Simulation summary

Task: estimate the PBE result for monoclinic O₄SiZr [C2, no. 5].
Answer: me* 0.68 m_e

Q: What does PBEsol give for tetragonal CuLaOSe [P4/nmm, no. 129] (-1.5% (110) biaxial strain, out-of-plane dimension fixed)?
A: The me* is 0.54 m_e.

Task: estimate the PBEsol result for Mg2HfZrO6 [P4/mmm].
Answer: me* 0.24 m_e

Task: estimate the r²SCAN result for tetragonal CuNaO₈Re₂ [I4̄, no. 82] (remark: doubtful).
Answer: me* 4.67 m_e

Q: What does PBE give for trigonal N₂SiZn [P3m1, no. 156]?
A: The me* is 0.21 m_e.

Task: estimate the PBE result for corundum-type In2O3 [R-3c].
Answer: me* 0.14 m_e
In experiments on In2O3 (Ia-3), the electron mass is 0.3 m_e (density-of-states).

Task: estimate the r²SCAN result for tetragonal Cl₅KSn₂ [I4/mcm, no. 140] (pressurized to 4 GPa).
Answer: me* 0.43 m_e

Q: What does r²SCAN give for rhombohedral K₄P₂Zn [R3̄m, no. 166] (+3% [0001]/[11̄00] shear strain)?
A: The me* is 0.30 m_e.

Q: What does PBE give for cubic perovskite CaHfO₃ (pressurized to 2 GPa)?
A: The me* is 0.52 m_e.

Task: estimate the r²SCAN result for rhombohedral GeHfO₄ [R3̄m, no. 166] (cell parameters taken from HfZrO₄).
Answer: me* 0.34 m_e

Q: What does rVV10 give for K2MgF2Cl2 [I4/mmm]?
A: The me* is 0.51 m_e.

Task: estimate the PBE result for Si2SSe3 [C2].
Answer: me* 0.56 m_e